Calculated properties

With r²SCAN+rVV10, we obtain for rutile-type TiO2 with 2 substitutional Al on the Ti sublattice and 1 vacancy on the O sublattice per 16-formula-unit cell (lowest arrangement found, (110) film strained 50% of the way to the lattice of MoO2, space group Cm) (remark: not checked against measurements; the rutile cell can't hold a distortion that may lower it; for one orientation of the dopants) a mean bond length of Al of 1.897 Å, a shortest bond of Al of 1.834 Å, an effective coordination number of Al of 5.8, a largest displacement of Al from its ideal site of 0.08 Å, a mean bond length of Ti of 1.932 Å and a shortest bond of Ti of 1.737 Å. With PBE0-D3(BJ)//ωB97X-D3(BJ), we obtain for SiH2I2 + HCl → SiH2ClI + HI (gas-phase protonolysis) a reaction enthalpy at 298 K of -9.2 kJ/mol. Calculations on the gas-phase reaction La(iBu)3 → La(iBu)2 + iBu with a collision-limit estimate on CCSD(T)//PBE0-D3(BJ) (remark: not checked against measurements; the program warned about an electronic state) yield a log10 of an upper bound on the high-pressure rate constant in s⁻¹ (200 °C) of -9.8, a log10 of an upper bound on the high-pressure rate constant in s⁻¹ (300 °C) of -4.3 and a log10 of an upper bound on the high-pressure rate constant in s⁻¹ (400 °C) of -0.5. Calculations on a Cl atom (in ClMoO2; bonded to Mo) of the adsorbed product of the step O-H* + MoO2Cl2 → O-MoO2Cl* + HCl on OH/H-terminated Ge(100)-(2×1) (one of each per dimer, all OH on the same side of the dimer row) (coverage 0.78 per nm²) with PBEsol ΔSCF on r²SCAN+rVV10 geometries (remark: not checked against measurements; the product may have lower forms; less sure, as electrons probably drifted into a level that the hole pulls down) yield a core-level Cl 2p3/2 binding-energy shift (relative to Cl bonded to Mo in gaseous MoO2Cl2) of -2.80 eV. Calculations on Σ3 (112)[1-10] symmetric tilt grain boundary of CsCl-structured RuAl with F in interstitial sites (4.59 solute atoms per nm²) with PBEsol + Landauer transport (remark: the same calculation in r2SCAN missed its lab check on pure metals' clean boundaries; may not be converged) yield a specific resistance added to the clean boundary's of 0.823 fΩ m², a specific resistance of 1.45 fΩ m², a mean electron reflection probability of 66.4 % and a Landauer conductance per area of 0.4595 ×10¹⁵ S/m². Calculations on vacancy-mediated molybdenum diffusion in Ti5Si3 (P63/mcm, No. 193) (on Ti's site, paired with a vacancy of Ti) with RPBE on r²SCAN geometries (remark: the same calculation in r2SCAN missed its lab check; a lower path may be missing) yield an activation energy of diffusion at a fixed vacancy concentration of 2.86 eV. Calculations on the reaction [C2H5O]* + MoOCl4 → Cl* + [C2H5O]MoOCl3 at a full inhibitor layer of ethanol (bound by EtOH → C2H5O* + ½ H2; 6.7 per nm²), less one molecule per cell, on bare TiN(100) (1.78 nm² cell, gas at 10 Pa) with transition-state theory on r²SCAN+rVV10 (remark: not checked against measurements; no saddle was found; the adsorbed product is only the whole precursor, with a bridging ligand; the products lie above the transition state; with estimated vibrations) yield a log10 of the net rate per site in s⁻¹, ignoring competing reactions (250 °C) of -8.0, a log10 of the net rate per site in s⁻¹, ignoring competing reactions (400 °C) of -1.7 and a log10 of the net rate per site in s⁻¹, ignoring competing reactions (550 °C) of 2.3. Calculations on a Si dangling bond (backed by three Si, a centre of the Pb family) near the interface of Si2N2O on Si(001) (0.8 Å into the Si from interface 1, total charge 0, reaction: Si-H + H2O → Si-OH + H2) with HSE06 (remark: one path at one site in one model; the bonds that change differ from those named; not checked against measurements) yield a forward barrier of 2.09 eV, a reverse barrier of 2.20 eV and a reaction energy (final less initial state) of -0.11 eV. With r²SCAN-D4//ωB97X-D3(BJ), we obtain for gaseous CH2=NH (name: methanimine) (remark: this method's mean absolute error is over its lab check's limit) a vertical ionization energy of 10.45 eV. Calculations on V_O near the a-HfO2/1L-WSe2 interface (3.5 Å into the amorphous HfO2 from interface 2, at a site bonded to 4 Hf) with HSE06+D3(BJ) (remark: one site in one model; a metastable level; not converged with the cell's size; this method missed its lab check; includes rebonding) yield a vertical level above valence band of monolayer WSe2 (charge 0 to +1) of 0.55 eV, a relaxation energy after the vertical transition (charge 0 to +1) of 1.11 eV and a mass-weighted displacement ΔQ between the charge states (+1/0) of 5.3 amu^½ Å. Calculations on wurtzite GaN with Be on 8.33% of the cation sites and Sn on 8.33% of the cation sites (stress-free, one quasi-random Ga40Be4Sn4N48 cell, single domain) with r2SCAN (remark: not checked against measurements) yield an elastic constant C11 of 347 GPa, an elastic constant C12 of 126 GPa, an elastic constant C13 of 93 GPa, an elastic constant C33 of 375 GPa and an elastic constant C44 of 94 GPa. With transition-state theory on optB88-vdW//r²SCAN+rVV10, we obtain for the reaction MoCp2H2 → C10H11Mo* + H* (by C-H scission; MoCp2H2 = bis(cyclopentadienyl)dihydridomolybdenum) at a full inhibitor layer of (dimethylamino)trimethylsilane (bound by SiMe3(NMe2) → SiC5H14N* + ½ H2; 2.0 per nm²) on clean W(110) (1.48 nm² cell, gas at 10 Pa) (remark: not checked against measurements; from a constrained structure, not a true saddle; other bonds change too; the inhibitors move aside, over an unknown barrier; the top may be a constrained point on the way into the layer; with estimated vibrations) a log10 of the net rate per site in s⁻¹, ignoring competing reactions (150 °C) of -20.3, a log10 of the net rate per site in s⁻¹, ignoring competing reactions (250 °C) of -16.6 and a log10 of the net rate per site in s⁻¹, ignoring competing reactions (350 °C) of -14.0. Calculations on the reaction H2* + Cl* → HCl* + H* on Si-terminated MnP-type RhSi(011) (axes b < a < c) with harmonic transition-state theory on RPBE//rev-vdW-DF2 yield a log10 of the forward rate constant in s⁻¹ (200 °C, per site at unit coverages) of -1.7, a log10 of the forward rate constant in s⁻¹ (300 °C, per site at unit coverages) of 0.3, a log10 of the forward rate constant in s⁻¹ (400 °C, per site at unit coverages) of 1.6 and a log10 of the backward rate constant in s⁻¹ (300 °C, per site at unit coverages) of 9.9. Calculations on an O atom (in CH3O3S; bonded to S, and to Si of the surface) of reacted MeSO3H (split into CH3O3S (on Si) and H (on N)) on NH2/NH-terminated a-Si3N4 (4.3 NH2 nm⁻², 4.3 NH nm⁻²) (coverage 0.86 per nm²) with r²SCAN+rVV10 (remark: one small patch, and a learned potential made the glass; the surface is metastable, as it has a lower form; other products may be lower) yield a bond length O-S of 1.56 Å, a bond length O-Si (to the surface) of 1.72 Å and a height above the adsorbate-free surface's top heavy atom of 0.0 Å. Calculations on the Sc vacancy on Al-terminated L12 Al3Sc(210) (ideal cut, lowest-energy termination) with RPBE + transition-state theory with r²SCAN vibrations (remark: the same calculation in r2SCAN missed its lab check on pure metals' adatoms; its lowest form is Al vacancy plus Sc vacancy plus Al adatom; a lower form of the defect may exist; this ideal face wouldn't be stable in equilibrium) yield a log10 of the defect's own diffusion coefficient in cm²/s at 300 °C (along [001]) of -21.4, a log10 of the surface mass-transport diffusivity δD in cm³/s at 100 °C (along [001], stoichiometric crystal) of -47.9, a log10 of the surface mass-transport diffusivity δD in cm³/s at 300 °C (along [001], stoichiometric crystal) of -34.2 and a log10 of the surface mass-transport diffusivity δD in cm³/s at 400 °C (along [001], stoichiometric crystal) of -30.3. Calculations on MoO2Br2 on CH3-precovered Mo(110) (7.1 CH3/nm²) (1.12 nm² cell) with RPBE//rev-vdW-DF2 (remark: the same calculation in rev-vdW-DF2 missed its lab check on clean surfaces) yield an adsorption energy (negative if bound) of -0.48 eV. With PBEsol, we obtain for a (100) superlattice of rutile TiO2 and ZrO2 (2 and 1 cation planes in turn, stress-free, space group Pnn2) (remark: not checked against measurements; the rutile cell can't hold a distortion that may lower it) a lowest zone-center optical phonon (36-atom cell, no LO-TO splitting) of 55 cm-1 and a highest zone-center optical phonon (36-atom cell, no LO-TO splitting) of 814 cm-1. With a collision-limit estimate on ωB97M(2)//PBE0-D3(BJ), we obtain for the gas-phase reaction HfCl3(dmp) → HfCl3 + dmp (dmp: 3-dimethylaminopropyl) (remark: not checked against measurements) a log10 of an upper bound on the high-pressure rate constant in s⁻¹ (200 °C) of -24.1, a log10 of an upper bound on the high-pressure rate constant in s⁻¹ (300 °C) of -16.3 and a log10 of an upper bound on the high-pressure rate constant in s⁻¹ (400 °C) of -10.8. Calculations on a surface O atom (bonded to 2 Si, and to Zr of the adsorbate; 1.3 Å below the adsorbate-free surface's top heavy atom) beside intact adsorbed ZrBr4 on (101) surface of α-cristobalite SiO2 with a single-silanol density of 4.9 nm⁻² (coverage 0.61 per nm²) with r²SCAN on r²SCAN+rVV10 geometries yield a Bader charge of O (ground state) of -1.61 e and a Bader charge of O (with the core hole, counting its charge) of -0.92 e. With LDA, we obtain for polar orthorhombic (Pca21) Hf0.5Zr0.5O2 with Gd on 3.12% of the cation sites and Ta on 3.12% of the cation sites (stress-free, one quasi-random Hf15Zr15GdTaO64 cell, single domain, axis 1 the long one and 3 along the polarization as counted from fluorite) (remark: not checked against measurements) a piezoelectric constant d33 of -3.2 pm/V, a piezoelectric constant d31 of -1.3 pm/V, a piezoelectric constant d32 of -2.2 pm/V, a piezoelectric constant d15 of -1.8 pm/V, a piezoelectric constant d24 of 8.4 pm/V and a piezoelectric constant d33,f of a clamped film (along c) of -4.41 pm/V. Calculations on the initial uptake of MoCl5 after the inhibitor pentanenitrile (100 Pa; a layer with a one-molecule gap in each cell wherever it stays) on pristine W(110) compared to a-SiO2 with a surface OH density of 4.1 per nm² (precursor at 10 Pa) with transition-state theory on rev-vdW-DF2//r²SCAN+rVV10 (no better than guessing on published processes) (remark: this method missed its lab check on sticking probabilities; first steps on ideal surfaces, not a film's selectivity; one patch of a glass that a learned potential made; the slab has a lower form; this approach missed its lab check on selectivity; uptake on SiO2 may be too low; uptake on W(110) may be too high) yield a log10 of the uptake rate on W(110) over that on SiO2 (250 °C) of 2.0, a log10 of the uptake rate on W(110) over that on SiO2 (400 °C) of 2.5 and a log10 of the uptake rate on W(110) over that on SiO2 (550 °C) of 2.8. With LAK on r²SCAN geometries, we obtain for a Zn atom (neighbours O at 1.88, 1.89, 1.96 and 2.26 Å; nearest metal Ga at 2.83 Å; 3.77 Å from the defect) at interstitial H (charge +1; as a hydroxyl; nearest metals Ga at 2.2 Å, Zn at 2.3 Å, Zn at 2.4 Å, In at 3.1 Å and Ga at 3.1 Å) in low-density amorphous InGaZnO4 (4.75 g/cm³) (remark: such values missed their lab check; a learned potential made the glass; includes a lasting rearrangement of the glass) a quadrupole coupling C_Q of ⁶⁷Zn of 37.4 MHz and a field-gradient asymmetry η of 0.27. With rev-vdW-DF2, we obtain for the elementary step CHCCCH2CHC* + * → CCHCH2CC* + CH* on Ir(111) a C-C distance in the transition state (breaking bond) of 2.01 Å, a magnitude of the transition state's imaginary frequency (rigid slab) of 605 cm-1, a net Bader charge on the adsorbate in the transition state of -0.92 e and a zero-point correction to the forward barrier of -0.08 eV. Calculations on Rh (Fm-3m, No. 225) (in tension along [100], other stresses relaxed) with r2SCAN (remark: run without spin, though a magnetic state lies lower at the highest stress; past the first instability in r2SCAN) yield a transverse strain (along [010], at 27.5% tensile strain) of -5.9 %, a transverse strain (along [010], at 30% tensile strain) of -6.2 %, a transverse strain (along [010], at 32.5% tensile strain) of -6.5 %, a transverse strain (along [010], at 35% tensile strain) of -6.8 % and a transverse strain (along [010], at 37.5% tensile strain) of -7.1 %. Calculations on interstitial Zn in CoSi2 (Fm-3m) with LAK + defect scattering theory (remark: not checked against measurements; may not be converged with the cell's size) yield a residual resistivity in the dilute limit of 5.58 μΩ cm per at.%. With ωB97M-V//ωB97X-D3(BJ), we obtain for dissociative electron attachment to gas-phase NiH2 yielding H⁻ and NiH (remark: not checked against measurements; a ground state's spin is unsure) a thermochemical threshold energy at 0 K of 1.19 eV. With r²SCAN+rVV10 on r²SCAN geometries, we obtain for an Co atom inserted into amorphous Si3N4 (mean over cells' lowest sites) (remark: not checked against measurements; a learned potential made the glass; the guest binds to a flaw of the glass in some cells; charge or spin leaves the guest in some cells; an electronic state is unsure; inside a band) a transition level above valence band (+3/+2) of -0.70 eV. Calculations on a bilayer of GaSe-type Ga2SSe (Se-Ga-Ga-S from the bottom) on H-MoTe2 in AbA CbbC stacking (sites lettered from the bottom, anions in capitals, strained to a common lattice) with HSE06-D3(BJ) on r²SCAN+rVV10 geometries (remark: not checked against measurements) yield an electrostatic potential step (vacuum above minus below) of -156.6 mV. Calculations on a single N-for-O substitution in an amorphous oxide with cation composition In:Ga:Zn = 1:1:4 (at an O site originally bonded to Ga at 1.83 Å, Zn at 1.98 Å, In at 2.05 Å) with r2SCAN (remark: a learned potential made the glass; not checked against measurements, and a related check on crystals missed; a single hole may be bound too weakly; one site in one model) yield an effective correlation energy U of 0.38 eV. With HSE06, we obtain for an undercoordinated Si atom with three O neighbours near the interface of 4H-SiC/SiO2 on the polar faces of the 4H-SiC (4.6 Å into the amorphous SiO2 from interface 1, the Si face, (0001), of 4H-SiC against SiO2, total charge 0, reaction: Si-H + HCl → Si-Cl + H2) (remark: one path at one site in one model; an end point may not be fully relaxed; the products have a lower arrangement; not checked against measurements) an energy of the final state relative to the neutral passivated site alone and HCl in the gas of -0.24 eV. With optB86b-vdW, we obtain for an antiparallel ZrSe2 homobilayer with an interlayer registry midway between AbC AcB and AbC BaC (sites lettered from the bottom, anions in capitals) (remark: not checked against measurements; sensitive to the choice of valence shells) an energy relative to AbC AcB stacking of 13.03 meV per unit cell and an interlayer spacing between the facing atomic planes of 3.157 Å. With HSE06, we obtain for Ta on Al's site in alpha-Al2O3 (R-3c) (in its lowest form at each charge) (remark: not checked against measurements) a transition level above valence band (+2/+1) of 4.42 eV, a pressure coefficient of the transition level's height above the valence band (+2/+1) of -2 meV/GPa and a pressure coefficient of the transition level's depth below the conduction band (+2/+1) of 53 meV/GPa.